{"compound": "Ge on Si's site near the interface of SiO2 on Si0.75Ge0.25(001) strained to Si", "system": "2.2 Å into the amorphous SiO2 from interface 1, at a site bonded to 4 O", "method": "TASK", "remark": "one site in one model; shallow levels aren't counted", "stable charge state q for E_F anywhere in the Si0.75Ge0.25 band gap [e]": 0.00}
{"compound": "B on Si's site with added H near the interface of pseudomorphic Si0.75Ge0.25 on Si(001)", "system": "distance from interface 1 into the Si0.75Ge0.25: 0.7 Å", "method": "HISS", "remark": "one site in one model; shallow levels aren't counted", "stable charge state q for E_F anywhere in the Si0.75Ge0.25 band gap [e]": 0.00}